DFT results

Calculations on LiIBr2 in P6_3/mmc, hexagonal with PBEsol yield a V/N of 30 Å^3/atom.